A Ti dopant on a Nb site (site 1 of 4) in IrWNb6 (Amm2) (1 in 24) was studied in r2SCAN, where its lattice constant a equals 4.570 Å, its lattice constant b equals 6.491 Å, its lattice constant c equals 9.184 Å, its mean distance from the doped site to its 8 nearest neighbours equals 2.820 Å and its change in volume per atom equals -0.227 %.

Within r2SCAN, Pd2PtCo3 (C2/m) is found to have a magnetic moment of 1.16 μB/atom.

Co2FeSiGe (Pmma) was studied in PBEsol, where its magnetic moment equals 0.48 μB/atom.

W2Nb4Si3Ge (Amm2) was studied in PBEsol, where its calculated band gap equals 0.00 eV.